DFT results

Ni2SrZn (R-3m, rhombohedral); r2SCAN; atomic volume 19.3 Å^3/atom
Ga3Rh2Sr4 (C2/m, monoclinic); r2SCAN; formation energy -0.51 eV per atom
Al2MnPt8 (C2/m, monoclinic); r2SCAN; magnetic moment 0.00 Bohr magnetons per atom
CrFeTi (Amm2, orthorhombic); r2SCAN; Ti 3d orbital occupancy per atom 2.8; centre of gravity of the occupied Ti 3d states with respect to the Fermi energy -1.76 eV; Cr 3d orbital occupancy per atom 5.3; centre of gravity of the occupied Cr 3d states with respect to the Fermi energy -1.98 eV; Fe 3d orbital occupancy per atom 6.8; centre of gravity of the occupied Fe 3d states with respect to the Fermi energy -2.61 eV